beta-Ga2O3 (C2/m, No. 12), Ga-site Mo (MoGa), charge +1, spin 1, on the Ga site with 6 O at a mean 2.00 Å, about C1 symmetry, nucleus: Ga with 6 O at 1.92 to 2.12 Å, 3.12 Å from the atom with the most spin
functional: PBEsol on HSE06 geometries
CQ(⁶⁹Ga): 9.50 MHz
net spin within the atom's Voronoi cell: 0.013 electrons

GaN, As-As pair (AsN–AsN), charge +1, spin 1/2, about Cs symmetry, nucleus: Ga with 4 N at 1.93 to 1.95 Å, 5.05 Å from the atom with the most spin, mean of 2 alike
functional: PBEsol on HSE06 geometries
CQ(⁶⁹Ga): -5.66 MHz
net spin within the atom's Voronoi cell: 0.006 electrons